[DFT-PBE] NbWReS6, sheet, +1% uniaxial strain in its plane, at right angles to a shortest lattice vector: E_strain = 1.089 meV/atom, uniaxial stress (tension positive) = 1.198 N/m
[SevenNet-l3i5 (machine-learned potential)] CdCuO2 (P-4m2): K0 = 82 GPa
[DFT-r2SCAN] Ta5W2C7 (R-3m), -2% uniaxial strain along [1-100]: electronic density of states near the Fermi level (within about 0.4 eV) = 0.342 states/eV per atom, E_strain = 6.589 meV/atom, uniaxial stress (tension positive) = -9.877 GPa
[DFT-PBEsol] Bi2FeAlO6 (P4/mmm), at 6 gigapascals: average volume per atom = 10.4 Å³ per atom